Computed values

Crystal, System, Theory, Remark, Result
the intrinsic stacking fault on (1 1 1) with displacement vector 1/6[1 1 -2] in fcc Cu, -, DFT-PBEsol, not checked against measurements, stacking fault energy 0.048 J/m²
bare Ru(0001), "reaction RuO4 → RuO3* + O* at a full inhibitor layer of ethanethiol (bound by EtSH → C2H5S* + ½ H2; 6.3 per nm²), 1.57 nm² cell, gas at 10 Pa", transition-state theory on rev-vdW-DF2//r2SCAN+rVV10, "not checked against measurements; each molecule is taken to wait as the bound ion; from a constrained structure, not a true saddle; the inhibitors move aside, over an unknown barrier; the rate leaves out the wait in a deeper state, so may be far too fast; the top may be a constrained point on the way into the layer; with estimated vibrations", log10 of the reverse rate constant in s⁻¹ at 250 °C -8.6; log10 of the reactive sticking coefficient at 250 °C -4.9
an extra O atom in amorphous WSi2, "in one cell, at the highest saddle of the easiest endless path, with nearby atoms Si 1.76, Si 1.92, W 2.42, W 2.47, W 2.66 Å away, without zero-point energy", PBEsol on rescaled r2SCAN geometries, not checked against measurements; for H in metallic glasses such barriers are mostly above the measured ones; a learned potential made the glass, overall activation barrier per atom for permeation from triplet O2 in the gas phase -0.53 eV; diffusivity activation energy (Ea) 2.82 eV
AlHI2* dissociation to AlHI* + I* on the CoAl(110) surface exposing both Al and Co, -, RPBE//rev-vdW-DF2, "the barrier may be too low, as DFT didn't follow the whole path", apparent activation energy relative to the gas-phase reactant -1.98 eV